DFT results

| compound | case | method | remark | log10 of the rate constant from the adsorbed state in s⁻¹ at 250 °C |
|---|---|---|---|---|
| amorphous SiO2 film surface with an areal OH density of 4.1/nm² | reaction Mo(CO)6 → Mo(CO)5* + CO at a full inhibitor layer of acetic acid (bound by AcOH + OH* → C2H3O2* + H2O; 3.4 per nm²), supercell area 1.45 nm², p_gas = 10 Pa | transition-state theory on ωB97M-V//r2SCAN+rVV10 | not checked against measurements; one patch of a glass that a learned potential made; the slab has a lower form; with estimated vibrations | -0.1 |